First-principles data

Crystal; Symmetry; observed; Functional; Remark; Formation enthalpy [eV/atom]
NiSi; Pmmn; NiSi (Pnma): formation enthalpy -85.3 kJ/mol (298 K); vdW-DF-C09; doubtful: it includes the strain energy of another functional's geometry; -0.51
CoPtNi; P3m1; -; PET-OMat-S (machine-learned potential); -; 0.00